First-principles data

When SnPd$_6$Pa in Fm$\bar{3}$m is calculated with r²SCAN, the net magnetization is 0.00 μB/atom.